First-principles data

crystal	space group	system	functional	remark	theoretical bandgap [eV]
NbKS5	P21/c	-	r²SCANh	-	2.18
inverse perovskite PbNd3N	-	nonmagnetic calculation	r2SCAN meta-GGA	4f levels left out	0.00
InCu2BSe4	I-4	-	HSE06 hybrid DFT	-	1.72
LaYTe3	Pnma	-	HSE06 hybrid DFT	-	0.68
AlPSe2S2	C2	-	HSE06 hybrid DFT	-	2.77
TiLi2Cs2O4	P-1	-	HSE06 hybrid DFT	-	5.70
SnZr3C	Pm-3m	-	r2SCAN meta-GGA	-	0.00
Rh5ZrY4	P4/mmm	-	r2SCAN meta-GGA	-	0.00